Simulation summary

HSE06 with independent particles, at 589 nm predicts that CuPN2 (space group I-42d) (wavelength: 589) has a HSE06 refractive index at 589 nm (for photon energies below the direct gap) of 2.30 and a 589 nm birefringence with the HSE06 hybrid functional (if the photon energy is less than the direct gap) of 0.015.
HSE06 with independent particles, at 589 nm predicts that 6H-Ba4Ta2O9 (space group P63/m) (wavelength: 589) has a HSE06 refractive index at 589 nm (for photon energies below the direct gap) of 1.90 and a 589 nm birefringence with the HSE06 hybrid functional (if the photon energy is less than the direct gap) of 0.066.
HSE06 with independent particles, at 589 nm predicts that tetragonal BaSrTi2O6 (space group P4/mmm) (wavelength: 589) has a HSE06 refractive index at 589 nm (for photon energies below the direct gap) of 2.28 and a 589 nm birefringence with the HSE06 hybrid functional (if the photon energy is less than the direct gap) of 0.003.
HSE06 with independent particles, at 589 nm predicts that rhombohedral LaGaO3 (space group R-3c) (wavelength: 589) has a HSE06 refractive index at 589 nm (for photon energies below the direct gap) of 2.06 and a 589 nm birefringence with the HSE06 hybrid functional (if the photon energy is less than the direct gap) of 0.042.
HSE06 with independent particles, at 589 nm predicts that monoclinic KScGe2O6 (space group C2/c) (wavelength: 589) has a HSE06 refractive index at 589 nm (for photon energies below the direct gap) of 1.75 and a 589 nm birefringence with the HSE06 hybrid functional (if the photon energy is less than the direct gap) of 0.046.
HSE06 with independent particles, at 589 nm predicts that monoclinic Ga2O3 (wavelength: 589) has a HSE06 refractive index at 589 nm (for photon energies below the direct gap) of 1.86 and a 589 nm birefringence with the HSE06 hybrid functional (if the photon energy is less than the direct gap) of 0.023.
HSE06 with independent particles, at 589 nm predicts that monoclinic Bi6TiO8(PO4)2 (space group C2) (wavelength: 589) has a HSE06 refractive index at 589 nm (for photon energies below the direct gap) of 2.16 and a 589 nm birefringence with the HSE06 hybrid functional (if the photon energy is less than the direct gap) of 0.063.
HSE06 with independent particles, at 589 nm gives rosiaite (PbSb2O6) (wavelength: 589) a HSE06 refractive index at 589 nm (for photon energies below the direct gap) of 1.99 and a 589 nm birefringence with the HSE06 hybrid functional (if the photon energy is less than the direct gap) of 0.000.